Computed values

crystal; space group; case; method; V/N [Å^3/atom]
PbSe2; I4/mcm, tetragonal; 0.5 GPa; GFN1-xTB (tight binding); 23.2
Sc2ZnGeO6; R3; -; SevenNet-l3i5 (machine-learned potential); 11.6